First-principles data

Crystal; Symmetry; Theory; Remark; Highest zone-center phonon frequency with LO-TO splitting [cm^-1]
WOCl4; I4; GGA-PBE; -; 890
2H-WSe2; #194; BLYP; it relaxed far from the starting structure; 281
Ti3GeC2 MAX phase; -; PBE0; the same as without the splitting, since it is a metal in PBE0; 706
bismuthinite (Bi2S3); Pnma; PBE+D3; -; 291